First-principles data

Q: What does LDA give for Cd substituting for Al (site 2 of 3) in InAl3O6 in R3 (1 in 12)?
A: The calculated gap between filled and empty levels is 0.000 eV.

Task: estimate the PBEsol result for lead iron tantalate (Pb₂FeTaO₆) in Fm3̄m (remark: not the ground state).
Answer: calculated gap between filled and empty levels 0.090 eV and calculated widest gap near the Fermi level 0.355 eV

Task: estimate the r2SCAN result for a neutral V_P center (site 5 of 7) in indium aluminum phosphide InAl₆P₇ in Cm (42-atom cell).
Answer: calculated gap between filled and empty levels 0.000 eV

Q: What does r2SCAN give for Si₈Ge₇S in R3m (far pair)?
A: The calculated gap between filled and empty levels is 0.000 eV.

Q: What does r2SCAN give for N substituting for As (site 5 of 6) in In7GaAs8 in Pmm2 (1 in 16)?
A: The calculated gap between filled and empty levels is 0.000 eV.

Q: What does PBEsol give for a neutral V_O center (5-fold site) in barium manganate(V) (Ba₃Mn₂O₈) in R3̄m (26-atom cell)?
A: The calculated gap between filled and empty levels is 0.279 eV.

Q: What does HSEsol give for a Cu_Mg center (site 2 of 2) in magnesium zinc oxide MgZn₂O₃ in P3m1 (1 in 6)?
A: The calculated gap between filled and empty levels is 2.618 eV, the net spin moment of the cell is 1 μB and the largest spin moment on one atom is 0.772 μB.

Q: What does r2SCANh give for Ge substituting for N (next to 3 Al and 1 Sc) in ScAlN2 in P3m1 (1 in 18)?
A: The calculated gap between filled and empty levels is 1.327 eV, the net spin moment of the cell is 1 μB and the largest spin moment on one atom is 0.204 μB.

Task: estimate the HSE06 result for an I_Se center (site 1 of 3) in W₂Se₃Te in P3̄m1 (1 in 18).
Answer: calculated gap between filled and empty levels 0.000 eV

Q: What does B3LYP give for the yttrium titanium aluminum oxide YTiAl₂O₆ in R3?
A: The calculated gap between filled and empty levels is 2.854 eV and the largest spin moment on one atom is 0.854 μB.

Task: estimate the PBEsol result for ZnSnN2 in R3m.
Answer: calculated gap between filled and empty levels 0.000 eV and calculated widest gap near the Fermi level 0.260 eV

Q: What does optB88-vdW give for a N_O center (site 6 of 6) in tungsten molybdenum oxide WMoO₆ in P2₁/m (8.33% N)?
A: The calculated gap between filled and empty levels is 0.000 eV.

Task: estimate the LDA result for a B_Si center (site 2 of 3) in SnSi₃Ge₄ in Cm (16.7% B).
Answer: calculated gap between filled and empty levels 0.000 eV

Task: estimate the PBEsol result for a N_C center (2-fold site) in rhombohedral boron carbide in R3̄m (1 in 12).
Answer: calculated gap between filled and empty levels 0.000 eV

Task: estimate the PBEsol result for a N_P center (next to 4 Ga) in InGa₂P₂As in P3m1 (1 in 8).
Answer: calculated gap between filled and empty levels 0.000 eV

Task: estimate the PBE0@PBE result for Li₈BC₇ in C2/m (far pair).
Answer: calculated gap between filled and empty levels 2.261 eV, net spin moment of the cell 2 μB and largest spin moment on one atom 0.137 μB

Task: estimate the PBE result for a neutral Ga_As center in zinc-blende gallium(III) arsenide (54-atom cell) (remark: doubtful: the moment doesn't fit the electron count, so bands are partly filled on this k-mesh).
Answer: calculated gap between filled and empty levels 0.000 eV

Task: estimate the HSE06@PBE result for an As_S center in tetragonal silicon disulfide (25% As) (remark: doubtful).
Answer: calculated gap between filled and empty levels 1.215 eV

Q: What does PBE give for a Sb_S center (next to 3 Cr and 1 Cu) in copper aluminum chromium sulfide CuAlCr₄S₈ in I4̄m2 (1 in 16)?
A: The calculated gap between filled and empty levels is 0.000 eV.

Task: estimate the PBEsol0 result for a neutral Ge vacancy (site 3 of 3) in SnGe3Si2N8 in Pm (28-atom cell).
Answer: calculated gap between filled and empty levels 1.660 eV, net spin moment of the cell 4 μB and largest spin moment on one atom 0.704 μB

Task: estimate the r2SCAN result for Au substituting for Zn (site 1 of 2) in CdZn2In2O6 in R3m (1 in 8) (remark: doubtful: the moment doesn't fit the electron count, so bands are partly filled on this k-mesh).
Answer: calculated gap between filled and empty levels 0.000 eV

Q: What does revPBE give for P substituting for Ge in diamond-cubic Ge in Fd-3m (1 in 54)?
A: The calculated gap between filled and empty levels is 0.000 eV.

Task: estimate the PBEsol result for Mg substituting for Ga (site 3 of 4) in Ga4Al3Sb7 in Cm (1 in 12).
Answer: calculated gap between filled and empty levels 0.000 eV

Q: What does PBEsol give for a Zn_In center in CuPt-ordered InGaAs₂ (1 in 7)?
A: The calculated gap between filled and empty levels is 0.000 eV.

Q: What does PBE0 give for a neutral H interstitial in C in Fd-3m (32-atom cell)?
A: The calculated gap between filled and empty levels is 2.295 eV, the net spin moment of the cell is 1 μB and the largest spin moment on one atom is 0.136 μB.

Q: What does PBE give for a Zn_Al center in CuAlSi₂N₄ in I4̄ (1 in 4)?
A: The calculated gap between filled and empty levels is 0.000 eV.

Task: estimate the PBE+D3(BJ) result for BiSb3Te6 in P1.
Answer: calculated gap between filled and empty levels 0.021 eV

Q: What does HSE06 give for a Fe_Ti center (site 2 of 2) in lanthanum dititanate (La₂Ti₂O₇) in Cmc2₁ (1 in 8)?
A: The calculated gap between filled and empty levels is 2.276 eV, the net spin moment of the cell is 4 μB and the largest spin moment on one atom is 3.151 μB.

Q: What does PBE give for an Au_Hg center in HgZn₃S₃Se in P3m1 (1 in 4) (remark: doubtful: the moment doesn't fit the electron count, so bands are partly filled on this k-mesh)?
A: The calculated gap between filled and empty levels is 0.000 eV.

Q: What does LDA give for the cadmium mercury zinc telluride CdHg₂Zn₃Te₆ in P3m1?
A: The calculated gap between filled and empty levels is 0.027 eV.

Task: estimate the HSE06 result for a Fe_Ti center (site 2 of 2) in BST50 (BaSrTi₂O₆) in R3m (1 in 8).
Answer: calculated gap between filled and empty levels 0.000 eV, net spin moment of the cell 4 μB and largest spin moment on one atom 3.561 μB

Q: What does RPBE give for a neutral Si vacancy (site 3 of 3) in GeSi5 in I-4m2 (30-atom cell)?
A: The calculated gap between filled and empty levels is 0.000 eV.